Calculated properties

## La2RhCu2 (C2/m)
DFT (r2SCAN) results
states at the Fermi level: 0.67 per eV per atom

## Ca2RhGe (Amm2)
DFT (r2SCAN) results
states at the Fermi level: 0.52 per eV per atom

## Sr4Ir2Ga3 (C2/m)
DFT (r2SCAN) results
states at the Fermi level: 0.51 per eV per atom

## BaMgCu (P-62m)
DFT (r2SCAN) results
states at the Fermi level: 0.74 per eV per atom

## ScRhPtCu (F-43m)
DFT (r2SCAN) results
states at the Fermi level: 0.49 per eV per atom

## Hf3TaRu2 (P4/mmm)
DFT (r2SCAN) results
states at the Fermi level: 0.65 per eV per atom

## ScFeRh2 (P4/mmm)
DFT (r2SCAN) results
states at the Fermi level: 0.39 per eV per atom

## RhPt (P4/mmm)
DFT (r2SCAN) results
states at the Fermi level: 1.69 per eV per atom